DFT results

We ran ωB97X-D3(BJ) on the transition state of the gas-phase ligand exchange SiHCl3 + BBr3 → SiBrCl3 + BHBr2 (singlet path) and found that its d(B–H) of the forming bond is 1.28 Å and its Mayer bond order of the forming B-H bond is 0.50.